* ZnGeF6 (zinc fluorogermanate) in P-31c: PET-MAD-S 1.6 (machine-learned potential) volume 11.4 Å^3/atom